Computed values

Fe2 Ge1 Zr1 (Fm-3m) / SevenNet-0 (machine-learned potential) / lowest ω_opt(Γ) (< 0 if imaginary) 142.5 1/cm